Se3 Te5 W4, freestanding sheet by PET-OMAD-S+D3(BJ) (machine-learned potential) => formation enthalpy -0.04 eV per atom
Cl3 H2 K1 O1 in Pc by PBEsol => formation enthalpy -1.07 eV per atom
Cu1 O2 Sn1 in P4mm by LDA => formation enthalpy -0.92 eV per atom
Cd1 Se1 Sn1 Te1 in R3m by PBEsol => formation enthalpy -0.35 eV per atom